Computed values

antiparallel bilayer of Bi2Se3 in AbCaB BaCbA stacking, stacking listed bottom to top, anions in uppercase | optB86b-vdW (remark: not checked against measurements; sensitive to the choice of valence shells) | energy relative to AbCaB CbAcB stacking 126.23 meV per unit cell | interlayer spacing between the facing atomic planes 3.625 Å